Simulation summary

r2SCAN meta-GGA predicts that hexagonal SrAlSi (P6̄m2) has a cell volume per atom of 24.9 Å^3/atom.

Boltzmann equation in the hybrid HSE06 gives monoclinic potassium iron disulfide (P2₁/c) (temperature: 300) (remark: without scattering by spins) a directionally averaged HSE06 κ_L at 300 K of 0.65 W/mK, a smallest principal value of the HSE06 BTE lattice thermal conductivity tensor at 300 K of 0.44 W/mK and a κ_L anisotropy (max/min) at 300 K from the HSE06 phonon BTE of 1.93.

r2SCAN meta-GGA gives Sc3TiN4 (Cmmm) a phonon-limited resistivity at 300 K along the most conductive direction (r2SCAN, with any spin-orbit correction) of 13.56 μΩ-cm.

r²SCAN+rVV10 predicts that monoclinic Ca₂CdBi₂ (Pm) has an E_form of -0.80 eV per atom.

r2SCAN meta-GGA gives CaPd4As2 (P42/mnm) a phonon-limited resistivity at 300 K along the most conductive direction (r2SCAN, with any spin-orbit correction) of 32.69 μΩ-cm.

r²SCAN with independent particles and HSE06's gap, where absorption reaches 1 per μm gives rhombohedral SrHg₃Ti₄O₁₂ (R3̄) (gap: HSE06, wavelength: 450, thickness: 500) an absorption onset (α = 1 μm⁻¹) of 3.67 eV.

r2SCAN meta-GGA gives monoclinic Ba₂SrAl₆Si₂O₁₆ (C2) a magnetization M of 0.00 μB/atom.

r²SCAN+rVV10 gives orthorhombic RbLi₂I₂Br (Pmn2₁) an E_form of -1.56 eV per atom.

G0W0@r²SCAN predicts that hexagonal Mg₂Cu₃Si (P6₃/mmc) (start: r²SCAN) has a G0W0 quasiparticle lifetime of electrons 2 eV above the Fermi level of 14.8 fs, a G0W0 electron inelastic scattering length at 2 eV of 9.4 nm, a hot-hole lifetime at 2 eV (G0W0) of 12.8 fs, a hot-hole inelastic mean free path λ_h at 2 eV from one-shot GW of 5.1 nm and a G0W0 electron inelastic scattering length at 5 eV of 2.4 nm.

r2SCAN meta-GGA predicts that cubic Hf₆NbN₈ (Fm3̄m) has a mass density of 11.78 g/cm³, an energy above the lowest-energy combination of other phases of 46 meV per atom, an E_coh of 7.35 eV per atom and a density of states at the Fermi level of 0.26 per eV per atom.

strained cells' levels (r²SCAN, without spin-orbit coupling) predicts that cubic barium metastannate (Pm3̄m) has a deformation potential Ξ of the conduction band of 10.9 eV.

HSE06 hybrid DFT predicts that LiCuB3N3I2 (P2) has a calculated band gap E_g of 4.10 eV.

r²SCAN+U gives trigonal LiZnCr(PO₄)₂ (P3) a cell volume per atom of 11.2 Å^3/atom.

r2SCAN meta-GGA gives orthorhombic CsBaCrN₃ (Cmce) a mass density of 5.21 g/cm³, an energy above the lowest-energy combination of other phases of 71 meV per atom and an E_coh of 4.10 eV per atom.

r²SCAN+rVV10 predicts that 2H delafossite copper aluminum dioxide has an E_form of -2.33 eV per atom.

r²SCAN+rVV10 with independent particles and HSE06's gap predicts that trigonal AgScP₂S₆ (P3̄1c) has a V-number of 10.9.